Computed values

## amorphous Al2O3 with 7.2 OH/nm², (2,4-dimethylpentadienyl)(ethylcyclopentadienyl)ruthenium adsorbed, 1.11 nm² cell
transition-state theory on optB88-vdW//r2SCAN+rVV10 results
remark: not checked against measurements; one patch of a glass that a learned potential made; the slab has a lower form
Arrhenius Ea for molecular desorption at 250 °C: 1.31 eV
lg(k_des/s⁻¹), molecular desorption, T = 150 °C: 2.6
lg(k_des/s⁻¹), molecular desorption, T = 250 °C: 5.6
lg(k_des/s⁻¹), molecular desorption, T = 350 °C: 7.6
lg(k_des/s⁻¹), molecular desorption, T = 450 °C: 9.1

## BH3* + Br* → BH2* + HBr* on Mo(111)
rev-vdW-DF2 results
remark: not checked against measurements
ΔEr (each adsorbed species calculated separately): 2.25 eV

## the gas-phase dissociation GeBrI2⁺ → GeBrI⁺ + I
ωB97M-V//ωB97X-D3(BJ) results
remark: not checked against measurements
ΔE of dissociation at 0 K: 2.34 eV

## B adsorbed on Pt(111), 2.1 B atoms/nm², most stable site
rev-vdW-DF2 results
remark: this method missed its lab check on pure metals
adsorption energy of B relative to gas-phase BH3 − 3/2 H2 (negative = exothermic): -1.61 eV

## rutile TiO2, (100) film strained 50% of the way to the lattice of SnO2, space group Pnn2, the ideal rutile cell's axes
r2SCAN+rVV10 results
remark: not checked against measurements; undoped rutile TiO2 comes out much too soft
site-averaged Ti polar displacement δa: 0.000 Å
average polar displacement of Ti along b: 0.000 Å
average Ti polar off-centering along c: 0.156 Å

## gaseous HfCp(NMe2)2, name: (cyclopentadienyl)bis(dimethylamido)hafnium
ωB97X-D3(BJ) results
E_ZPE: 6.754 eV

## the gas-phase dissociation GeCl3(OH) → GeCl3 + OH
CCSD(T)//ωB97X-D3(BJ) results
remark: not checked against measurements
ΔE_diss(0 K): 4.28 eV

## (111) face of β-PbF2, reaction Pb(OCH3)* + F* → Pb vacancy + PbF(OCH3)(g) at a top Pb atom (originally bonded to 7 F), 1.35 nm² cell
rev-vdW-DF2//r2SCAN+rVV10 results
remark: not checked against measurements; the vacancy's form may be peculiar to r2SCAN+rVV10
energy cost of releasing the etch product from the surface into the gas phase: 2.62 eV

## amorphous InGaZnO4 of low density (4.75 g/cm³), O atom (bonded to 1 In, 1 Ga and 1 Zn; 2.88 Å from the defect) at interstitial H (charge -1; as a hydroxyl; nearest metals Zn at 2.5 Å, Zn at 2.5 Å, Zn at 3.2 Å, Ga at 3.6 Å and In at 3.6 Å)
LAK on r2SCAN geometries results
remark: such values missed their lab check; a learned potential made the glass; metals trap two of the electrons, and in HSE06 such forms are almost never as stable as charge +1
¹⁷O quadrupolar coupling constant C_Q: 3.22 MHz

## m-ZrO2(-111), clean surface, etch step CH3Cl(g) → CH3 (on 1 O) + Cl (on 1 Zr) (CH3Cl breaking its C-Cl bond), 1.33 nm² cell
RPBE//r2SCAN+rVV10 results
remark: not checked against measurements
activation barrier relative to the adsorbed state: 1.43 eV
transition state energy with respect to the separated reactants: 1.52 eV
reverse barrier: 2.11 eV
overall activation energy, taken as the largest climb from any state to a later one: 1.52 eV

## two-atom system of uncharged P and Zr in free space, lowest electronic state found, spin-unrestricted
scalar-relativistic r2SCAN results
expectation value of the S² operator with the atoms 1.8 Å apart: 0.75
expectation value of the S² operator with the atoms 2 Å apart: 0.76

## amorphous SiO2 with 4.1 OH/nm², MoCl5 adsorbed on a full inhibitor layer of benzotriazole (bound by benzotriazole + OH* → C6H4N3* + H2O; 2.1 per nm²), less one molecule per cell,, 1.45 nm² cell, gas at 10 Pa
transition-state theory on r2SCAN+rVV10 results
remark: not checked against measurements; one patch of a glass that a learned potential made; the reference layer relaxed to a lower form; the slab has a lower form; with estimated vibrations
log10 θeq of the intact molecule at 400 °C, neglecting reactions: -6.4

## single C-for-Si substitution in the top atomic layer of the Si-terminated (112) facet of tetragonal-phase WSi2, C relaxes off the site
BEEF-vdW on rescaled rev-vdW-DF2 geometries results
remark: the same calculation in rev-vdW-DF2 missed its lab check on pure metals
substitution energy E_subst with CH4 gas minus 2 H2 as the C source and solid Si as the Si sink: 2.85 eV
E_segr from a like site at 4.4 Å depth to this site (negative if exothermic): -1.79 eV

## Ta(N(CH3)2)5(NH2) adsorbed on N-terminated ε-TaN(10-11)
rev-vdW-DF2 results
remark: this method missed its lab check; some starts fell apart, so it may be short-lived
E_f (vs. Ta(s), CH4(g), NH3(g), H2(g)): 5.22 eV

## clean (0001) surface of Ru, reaction HfCl4 → HfCl3* + Cl* (dissociative adsorption), 1.01 nm² cell
transition-state theory on RPBE//r2SCAN+rVV10 results
remark: r2SCAN+rVV10 missed its lab check on barriers
log10 k_ads→TS (k in s⁻¹) at 100 °C: 11.0
log10 k_ads→TS (k in s⁻¹) at 200 °C: 11.3
log10 k_ads→TS (k in s⁻¹) at 300 °C: 11.6
log10 k_ads→TS (k in s⁻¹) at 400 °C: 11.7

## one Cs atom on free-standing monolayer h-BN with a single B vacancy
rev-vdW-DF2 on r2SCAN+rVV10 geometries results
remark: the same calculation in r2SCAN+rVV10 missed its lab check
E_bind at the most favourable binding site, free-atom reference, positive when bound: 4.23 eV
ΔETS for atom permeation, referenced to the gas-phase atom: 3.39 eV
energy at the most stable site relative to an adatom on the pristine sheet: -3.93 eV
energy change from an adatom on the pristine sheet to the transition state for crossing the sheet: 3.69 eV

## abstraction reaction B(CH3)3 + H → B(CH2)(CH3)2 + H2 in the gas phase
PBE0-D3(BJ)//ωB97X-D3(BJ) results
ΔH_rxn at 298 K: -25.6 kJ/mol

## W(C2H5)F3(a) → W(C2H5)F2(a) + F(a) on the W(110) facet
rev-vdW-DF2 results
remark: this method puts whole depositions too far uphill
ΔEr (each adsorbed species calculated separately): -0.16 eV

## clean (100) surface of TiN, reaction MoO2Cl2 → MoO2Cl* + Cl* at a full inhibitor layer of bis(dimethylamino)dimethylsilane (bound by SiMe2(NMe2)2 → SiC4H12N* + C2H6N*; 1.1 per nm²), 1.78 nm² cell, gas at 10 Pa
transition-state theory on r2SCAN+rVV10 results
remark: not checked against measurements; from a constrained structure, not a true saddle; the product can fall back, so it assumes a further step that takes 1 s; with estimated vibrations
log₁₀ of the net reaction rate per surface site (s⁻¹) at 250 °C, side reactions ignored: 1.0
log₁₀ of the net reaction rate per surface site (s⁻¹) at 400 °C, side reactions ignored: 1.0
log₁₀ of the net reaction rate per surface site (s⁻¹) at 550 °C, side reactions ignored: 1.0

## nickel silicide (NiSi) [Pnma], Mg(i)
optB86b-vdW on r2SCAN geometries results
remark: not checked against measurements; it pushes an atom of Ni off its site
dissolution energy of Mg, referenced to bulk Mg: 2.80 eV

## gas-phase reaction In(OEt) → InH + MeCHO
ωB97M(2)//ωB97M-V results
remark: not checked against measurements; the saddle lies below the separated products
one-step activation enthalpy at 298 K: 134.2 kJ/mol

## Ti2N (titanium nitride) [P4_2/mnm], Au-on-N substitution
PBEsol on r2SCAN geometries results
remark: not checked against measurements
Au impurity formation energy, referenced to bulk Au and N2: 8.25 eV

## atomic H on H-precovered Ir(211) (5.5 H/nm²), 1.82 nm² cell
r2SCAN+rVV10//rev-vdW-DF2 results
remark: the same calculation in rev-vdW-DF2 missed its lab check on clean surfaces; the clean surface's cell may differ in width
change in adsorbate binding energy from the clean surface (positive = weakened, negative = strengthened): 0.33 eV

## vanadium silicide (V3Si) [Pm-3n], anti-site disordering, long-range order parameter 0.75, where 1 is ordered and 0 random, atoms at rest, averaged over directions
r2SCAN + Kubo-Greenwood on PBEsol geometries results
remark: not checked against measurements
ρ_res: 112 micro-ohm cm

## β-Si3N4(0001) with 6.0 NH2 and 6.0 NH per nm², O atom (bonded to C and Al; accepting 2 H bonds from N) of intact adsorbed AlMe2(OiPr), coverage 0.67 per nm²
HSE06 ΔSCF on r2SCAN+rVV10 geometries results
remark: not checked against measurements
shift in oxygen 1s binding energy from that of oxygen bonded to carbon and aluminum in dimethylaluminium isopropoxide vapour: -2.18 eV

## F-terminated Si(100)-(2×1) (one F per dimer atom), surface Si atom (bonded to F and 2 Si, and to O of the adsorbate; 1.4 Å below the adsorbate-free surface's top heavy atom; one of 2 alike) beside reacted N2O (split into N2 (with no bond to the surface) and O (on Si)), coverage 0.85 per nm²
HSE06 ΔSCF on r2SCAN+rVV10 geometries results
remark: other products may be lower
Si 2p3/2 XPS binding energy referred to the vacuum level of the surface before adsorption and calibrated to a single measured peak: 107.65 eV
Si 2p3/2 core-level shift with respect to the substrate line: 1.93 eV

## zinc-doped GaAs (F-43m) with a dopant concentration of 6.9×10²⁰ atoms/cm³ (3.12% of the gallium replaced), periodic array of neutral dopants, at the undoped r2SCAN lattice, no spin-orbit coupling
HSE06 on r2SCAN geometries results
remark: this method missed its lab check
calculated change in the gap between the host-like VBM and CBM on doping: -0.034 eV

## gaseous C2F3, name: trifluorovinyl radical
ωB97X-D3(BJ) results
lowest Hirshfeld (stockholder) charge at any one fluorine centre: -0.05 e
highest q_Hirshfeld among the F atoms: -0.02 e
lowest Hirshfeld (stockholder) charge at any one carbon centre: 0.01 e
highest q_Hirshfeld among the C atoms: 0.10 e
minimum stockholder (Hirshfeld) spin population at an individual F atom: -0.01
most positive spin population of an individual fluorine atom from Hirshfeld analysis: 0.14

## amorphous Al2O3 layer contacted on both sides by Mo(110), O atom (bonded to 2 Al at 1.67 to 1.70 Å with an angle of 149°; 5.4 Å into the amorphous Al2O3 from the electrode's outer plane) in a stack
r2SCAN ΔSCF results
remark: atoms' shifts narrowly missed their lab check; one small model of the interface; the stack has a lower, rebuilt form; the shift's zero is unsure by a few tenths of an eV
O 1s core-electron binding energy shift (ΔCEBE), zeroed at the mean for amorphous Al2O3 lying 3 to 5.5 Å from the metal: -0.73 eV

## gaseous GeMe2I, name: iododimethylgermanium
PBE0-D3(BJ)//ωB97X-D3(BJ) results
remark: not checked against measurements; probably a little low, as the bonds to iodine come out too short
electron affinity (vertical): 1.27 eV
anion vertical detachment energy: 2.64 eV

## gaseous ReO3, name: rhenium trioxide
binary-encounter-Bethe (BEB) theory on Hartree-Fock orbitals with an ωB97M-V threshold results
remark: not checked against measurements; its ionization threshold is unsure; Hartree-Fock's electronic state may differ from DFT's
rate coefficient for ionization by electron impact (Maxwell–Boltzmann distribution, k_BT_e = 2 eV): 4.2e-17 m³/s
rate coefficient for ionization by electron impact (Maxwell–Boltzmann distribution, k_BT_e = 3 eV): 5.3e-16 m³/s
rate coefficient for ionization by electron impact (Maxwell–Boltzmann distribution, k_BT_e = 5 eV): 5e-15 m³/s
rate coefficient for ionization by electron impact (Maxwell–Boltzmann distribution, k_BT_e = 10 eV): 3.5e-14 m³/s

## dissociative electron capture by gaseous BF(OH)2 to give B(OH)2 + F⁻
CCSD(T)//ωB97X-D3(BJ) results
remark: not checked against measurements
0 K thermochemical limit for the reaction: 3.89 eV